First-principles data

Gd0.375Y0.625NbO4 (space group C2/c), disordered solid solution / DFT-HSE06 / calculated bandgap energy: 5.24 eV